Simulation summary

PdNi₃Ge₄ (space group No. 6), under uniaxial strain of -3% in the [100] direction / DFT-PBE / mean density of states in a window of roughly ±0.2 eV centred on EF 0.333 states/eV per atom